scandium titanium nitride (Sc3TiN4) (#221), neutral N monovacancy (VN) (next to 6 Sc), 32-atom cell, from the pure elements | PET-OMat-S (machine-learned potential) | energy of formation: 3.7 eV
GeSiN2O (#8), neutral O monovacancy (VO) (next to 2 Ge), 30-atom cell, from the pure elements | DFT-LDA (remark: doubtful) | energy of formation: 3.6 eV
Ga4TeSe2S (P3m1), neutral Te vacancy, 32-atom cell, from the pure elements | MACE-MPA-0 (machine-learned potential) (remark: doubtful: it includes the strain energy of another functional's geometry) | energy of formation: 1.4 eV
AlBN2 (#156), neutral interstitial H atom (H_i), under -1% of biaxial strain in the (0001) plane, 36-atom cell, from the pure elements | r2SCAN meta-GGA (remark: doubtful: it includes the strain energy of another functional's geometry) | energy of formation: 2.1 eV
ordered WS0.5Se0.5Te (#156), neutral W monovacancy (VW) (next to 3 S and 3 Te), 24-atom cell, from the pure elements | DFT-LDA (remark: doubtful: it includes the strain energy of another functional's geometry) | energy of formation: 3.5 eV
ordered In0.25Ga0.25Al0.5N (#6), neutral In monovacancy (VIn), 32-atom cell, from the pure elements | PBE+D3 (remark: doubtful: it includes the strain energy of another functional's geometry) | energy of formation: 5.4 eV
MgZnO2 (P3m1), neutral Zn vacancy, 36-atom cell, from the pure elements | MACE-MPA-0+D3(BJ) (machine-learned potential) | energy of formation: 4.4 eV
TaNbSi2C4 (P3m1), neutral C vacancy (next to 3 Si and 1 Ta), 32-atom cell, from the pure elements | r2SCAN meta-GGA | energy of formation: 2.3 eV
Mg2CdZnO4 (Pmm2), neutral Zn vacancy, 32-atom cell, from the pure elements | GGA-PBEsol (remark: doubtful) | energy of formation: 4.0 eV
Bi3SbTe6 (#8), neutral Sb antisite on the Bi site (SbBi) (site 3 of 3), 30-atom cell, from the pure elements | PBEsol+D3(BJ) (remark: doubtful: it includes the strain energy of another functional's geometry) | energy of formation: 0.3 eV
Li2PdAl intermetallic (#216), neutral Li monovacancy (VLi) (next to 4 Al and 4 Li), 64-atom cell, from the pure elements | GGA-PBEsol (remark: doubtful) | energy of formation: 0.7 eV
RuCuAl4 (P4/mmm), neutral Ru-on-Cu antisite, 24-atom cell, from the pure elements | optB88-vdW (remark: doubtful: it includes the strain energy of another functional's geometry) | energy of formation: -1.6 eV
WSTe (#187), neutral Te antisite on the W site (TeW) (next to 6 S), 24-atom cell, from the pure elements | GGA-PBE (remark: doubtful: it includes the strain energy of another functional's geometry) | energy of formation: 5.1 eV
HfTiCo2Sb2 (R3m), neutral Hf-on-Sb antisite (4-fold site), 24-atom cell, from the pure elements | SevenNet-0 (machine-learned potential) | energy of formation: 1.6 eV
ZrSSe, neutral Se monovacancy (VSe) (site 2 of 3) in a sheet, 24-atom cell, from the pure elements | MACE-MPA-0 (machine-learned potential) | energy of formation: 2.2 eV
GeSnO4 (Pmn21), neutral Sn-on-Ge antisite, 24-atom cell, from the pure elements | MACE-MPA-0+D3(BJ) (machine-learned potential) | energy of formation: -0.1 eV
In5GaP6 (P-4m2), neutral Ga-on-In antisite (site 3 of 3), 24-atom cell, from the pure elements | GGA-PBEsol | energy of formation: -0.3 eV
aluminum phosphide (AlP) (#44), neutral P monovacancy (VP), under -1% of biaxial strain in the (110) plane, 32-atom cell, Al-rich | rSCAN (remark: doubtful: it includes the strain energy of another functional's geometry) | energy of formation: 3.2 eV
titanium boride (TiB) (#62), neutral B monovacancy (VB), 32-atom cell, B-rich | r2SCAN meta-GGA | energy of formation: 3.5 eV
W2NiAl5 (P4/mmm), neutral Al-on-W antisite (next to 8 Al and 4 Ni), 32-atom cell, from the pure elements | PET-OMat-S (machine-learned potential) | energy of formation: 0.1 eV
molybdenum nitride (MoN) (#194), neutral N monovacancy (VN), 32-atom cell, N-rich | MACE-MPA-0 (machine-learned potential) | energy of formation: 1.5 eV
lanthanum yttrium oxide (La4Y2O9) (#2), neutral O monovacancy (VO) (site 5 of 5), 30-atom cell, from the pure elements | GGA-PBE (remark: doubtful: it includes the strain energy of another functional's geometry) | energy of formation: 5.9 eV
ordered Hg0.5Zn0.5S (#156), neutral Hg monovacancy (VHg), 36-atom cell, from the pure elements | GGA-PBEsol | energy of formation: 2.1 eV
lithium antimonide (Li3Sb) (#221), neutral Li monovacancy (VLi) (site 2 of 2), 32-atom cell, Li-rich | GGA-PBEsol | energy of formation: 1.1 eV
GaAl3O6 (R3), neutral O vacancy (site 1 of 2), 40-atom cell, from the pure elements | GGA-PBE (remark: doubtful: it includes the strain energy of another functional's geometry) | energy of formation: 5.2 eV
Hf4CN3 (#65), neutral N monovacancy (VN) (site 1 of 2), 32-atom cell, from the pure elements | r2SCAN meta-GGA | energy of formation: 3.5 eV
ordered In0.25Ga0.75P0.75As0.25 (#156), neutral As monovacancy (VAs), 32-atom cell, from the pure elements | GGA-PBEsol | energy of formation: 3.0 eV
Ga2Al2N3P (#156), neutral P antisite on the N site (PN) (site 2 of 3), 32-atom cell, from the pure elements | PBE+D4 (remark: doubtful: it includes the strain energy of another functional's geometry) | energy of formation: 2.6 eV
Ta2BP (R-3m), neutral C interstitial, 28-atom cell, from the pure elements | r2SCAN meta-GGA | energy of formation: 2.9 eV
In3AsSb2 (#44), neutral interstitial In (In_i), under -0.75% of biaxial strain in the (100) plane ({110} on the underlying cubic axes), 30-atom cell, from the pure elements | AM05 (remark: doubtful: it includes the strain energy of another functional's geometry) | energy of formation: 1.5 eV
KHg2 intermetallic (#74), neutral Hg monovacancy (VHg), 24-atom cell, K-rich | GGA-PBEsol | energy of formation: 0.1 eV
ordered Mg0.5Cd0.5SnO3 (#8), neutral O monovacancy (VO) (site 5 of 6), 30-atom cell, from the pure elements | SevenNet-l3i5 (machine-learned potential) | energy of formation: 4.2 eV